DFT results

| Formula | Space group | Case | Method | Remark | Result |
|---|---|---|---|---|---|
| TaN | #187 | Mn impurity, chemical potentials bounded by the elemental phases or spontaneous vacancy formation, competing compounds not considered | optB86b-vdW on r2SCAN geometries | not checked against measurements | equilibrium E<sub>a</sub> for interstitial diffusion from the ground-state site, Ta-rich 8.83 eV; equilibrium E<sub>a</sub> for interstitial diffusion from the ground-state site, N-rich 11.50 eV |
| Ta<sub>4</sub>N<sub>5</sub> | #87 | Cd impurity, chemical potentials bounded by the elemental phases or spontaneous vacancy formation, competing compounds not considered | RPBE on r2SCAN geometries | not checked against measurements; this route is in doubt | equilibrium E<sub>a</sub> for interstitial diffusion from the ground-state site, Ta-rich 4.80 eV; equilibrium E<sub>a</sub> for interstitial diffusion from the ground-state site, N-rich 5.52 eV |
| Ni<sub>3</sub>Si | #221 | Cu impurity, chemical potentials bounded by the elemental phases or spontaneous vacancy formation, competing compounds not considered | DFT (r2SCAN) | not checked against measurements | equilibrium E<sub>a</sub> for interstitial diffusion from the ground-state site, Ni-rich 4.07 eV; equilibrium E<sub>a</sub> for interstitial diffusion from the ground-state site, Si-rich 4.65 eV |
| NbN | #187 | Cd impurity, chemical potentials bounded by the elemental phases or spontaneous vacancy formation, competing compounds not considered | RPBE on r2SCAN geometries | not checked against measurements; a structure wasn't relaxed in its final electronic state; a lower, disordered structure isn't counted; this route is in doubt | equilibrium E<sub>a</sub> for interstitial diffusion from the ground-state site, Nb-rich 10.36 eV; equilibrium E<sub>a</sub> for interstitial diffusion from the ground-state site, N-rich 12.27 eV |
| VN | #187 | Nb impurity, chemical potentials bounded by the elemental phases or spontaneous vacancy formation, competing compounds not considered | PBEsol on r2SCAN geometries | not checked against measurements | equilibrium E<sub>a</sub> for interstitial diffusion from the ground-state site, V-rich 12.35 eV; equilibrium E<sub>a</sub> for interstitial diffusion from the ground-state site, N-rich 15.10 eV |
| W<sub>2</sub>C | #162 | Os impurity, chemical potentials bounded by the elemental phases or spontaneous vacancy formation, competing compounds not considered | optB86b-vdW on r2SCAN geometries | not checked against measurements | equilibrium E<sub>a</sub> for interstitial diffusion from the ground-state site, W-rich 5.24 eV; equilibrium E<sub>a</sub> for interstitial diffusion from the ground-state site, C-rich 5.32 eV |
| Ta<sub>2</sub>N | #162 | Mg impurity, chemical potentials bounded by the elemental phases or spontaneous vacancy formation, competing compounds not considered | DFT (r2SCAN) | not checked against measurements | equilibrium E<sub>a</sub> for interstitial diffusion from the ground-state site, Ta-rich 8.33 eV; equilibrium E<sub>a</sub> for interstitial diffusion from the ground-state site, N-rich 9.88 eV |
| WN | Pm-3m | dissolved Pt, rich limits set by the pure elements or spontaneous vacancies, ignoring other compounds | PBEsol on r2SCAN geometries | not checked against measurements | equilibrium E<sub>a</sub> for interstitial diffusion from the ground-state site, W-rich 4.82 eV; equilibrium E<sub>a</sub> for interstitial diffusion from the ground-state site, N-rich 5.92 eV |